Simulation summary

1. trigonal TiVSn₂S₈ (titanium vanadium tin sulfide) (P-3m1, trigonal): r2SCAN+D3(BJ) density of states within about 0.4 eV of the Fermi energy 0.265 states/eV per atom, spin polarisation in the vicinity of the Fermi level 74.38 %, maximum local spin moment 1.351 μB
2. hexagonal HfPo (P6₃/mmc, hexagonal): DFT-PBEsol (remark: without LO-TO splitting) highest optical phonon frequency at Γ 141 cm^-1
3. cubic NaAg₂AlF₆ (sodium silver aluminum fluoride) (Fm-3m, cubic), at 3 GPa: DFT-PBEsol effective mass of electrons 0.45 m0
4. tetragonal HfRh₄Zn₂Si (hafnium rhodium zinc silicide) (P4/mmm, tetragonal): optB88-vdW ΔHf -0.74 eV/atom
5. tetragonal Ir₃Ni₂ intermetallic (I4/mmm, tetragonal): DFT (LDA) density of states within about 0.2 eV of the Fermi energy 1.393 states/eV per atom
6. cubic La₃RuSi (lanthanum ruthenium silicide) (Pm-3m, cubic): SOGGA volume 29.5 Å³/atom
7. ZrSnS2Te2 (P-3m1): BEEF-vdW reflectivity at 589 nm 38.83 %, n at 589 nm 3.395, k at 589 nm 1.698, n at 193 nm 1.025, k at 193 nm 2.259
8. monoclinic ordered K₀.₅Rb₁.₅NaIrBr₆ (Cm, monoclinic): MACE-MPA-0 (machine-learned potential) volume 36.6 Å³/atom
9. hexagonal Mn₂InN (manganese indium nitride) (P6₃/mmc, hexagonal): DFT-PBEsol (remark: not the ground state) stiffness matrix element C13 90.66 GPa, stiffness matrix element C33 217.4 GPa, stiffness matrix element C44 82.84 GPa, maximum local spin moment 1.587 μB, Poisson's ratio from the Hill-averaged bulk and shear moduli 0.271, longitudinal sound velocity vl (polycrystalline) 5.491 km s⁻¹
10. NaGaTe2 (I4/mcm): DFT-PBEsol stiffness matrix element C44 11.29 GPa, Poisson's ratio from the Hill-averaged bulk and shear moduli 0.322
11. rhombohedral ordered Zn₀.₆Hg₀.₄S₀.₂Te₀.₈ (R3m, rhombohedral): DFT-r2SCAN (remark: doubtful: the gap is so narrow that the bands may be crossed or inverted) calculated direct band gap 0.130 eV
12. Sr2Pb4O4BrCl3 (P1), -3% biaxial strain in the (001) plane: r2SCAN+rVV10 effective mass of electrons 0.61 m0
13. tetragonal ordered MnSe₀.₂Te₀.₈ (I-4m2, tetragonal), on the lattice of Cd5SeTe4: TM calculated energy band gap 0.44 eV
14. triclinic HfZr₂CrC₄ (hafnium zirconium chromium carbide) (P-1, triclinic), P-1 order: HSE03 total magnetic moment per atom 0.26 μ_B/atom
15. tetragonal RbSbV₂O₆ (I-42m, tetragonal): DFT-PBEsol (remark: doubtful) volume 11.1 Å³/atom
16. rhombohedral Mn₅Al₂C₃ (manganese aluminum carbide) (R-3m, rhombohedral): DFT-r2SCAN density 5.606 g cm⁻³, average nearest-neighbour interatomic distance 2.115 Å, lattice constant a 2.875 Å, unit-cell edge length c 45.28 Å, average distance from the Mn site to its first coordination shell 2.002 Å
17. brookite (titanium dioxide), +1.5% uniaxial strain along [100]: DFT-PBEsol effective mass of electrons 1.34 m0 [lab value: unstrained TiO2 (anatase, I41/amd): electron mass 1 m_e (approximate)]
18. orthorhombic BeSiN2 (Pna21), -1% biaxial strain in the (010) plane: DFT-HSE06 calculated direct band gap 6.704 eV, hole effective mass mh* harmonically averaged over directions 0.722 m0, strain-induced change in total energy 3.104 meV/atom, direction-averaged in-plane stress σip (positive for tension) -5.873 GPa
19. monoclinic AlIn₂P₂As (Cm, monoclinic): DFT-PBEsol aggregate shear-wave velocity VS 2.767 km s⁻¹, Debye characteristic temperature from elastic data 316.8 K
20. trigonal ordered CuGa₀.₅In₀.₅O₂ (P-3m1, trigonal): LDA+U hole effective mass mh* harmonically averaged over directions 2.154 m0
21. Co5PdAl6 (Cmmm): PET-OMat-S (machine-learned potential) volume 12.1 Å³/atom
22. trigonal Zn₃Hg₃Se₄Te₂ (P3m1, trigonal), +3% biaxial strain in the (0001) plane: DFT-r2SCAN lattice constant a 4.410 Å, unit-cell edge length c 20.69 Å, density 6.526 g cm⁻³, average nearest-neighbour interatomic distance 2.592 Å, shortest bond length from Te to its first coordination sphere 2.646 Å, longest Te–neighbour distance in the first coordination sphere 2.799 Å
23. trigonal ordered PtS₀.₂Se₁.₆Te₀.₂ (P3m1, trigonal), +1.5% biaxial strain in the (0001) plane: r2SCAN+D3(BJ) density of states within about 0.4 eV of the Fermi energy 0.257 states/eV per atom, strain-induced change in total energy 5.016 meV/atom, direction-averaged in-plane stress σip (positive for tension) 2.354 GPa
24. rhombohedral ordered Sc₂Cd₀.₅Zn₀.₅Cu (R-3m, rhombohedral), +0.75% biaxial strain in the (0001) plane: BEEF-vdW calculated energy band gap 0.00 eV